Simulation summary

According to r2SCAN, an In atom (bonded to 5 O; 3.92 Å from the defect) at an O vacancy holding two H (charge 0; as two H on metals; the missing O was bonded to 2 In and 1 Ga; nearest metals In at 2.0 Å, Ga at 2.0 Å, In at 2.9 Å, Ga at 3.6 Å and Ga at 3.9 Å) in InGaZnO4 (amorphous) (remark: not checked against measurements; a learned potential made the glass; includes a lasting rearrangement of the glass; with the core hole its sign may differ) has an initial-state contribution to the In 1s binding energy shift from the average over In atoms in the defect-free film of -0.52 eV and an initial-state contribution to the In 1s binding energy shift, referenced to the same atom with no defect present of -0.19 eV.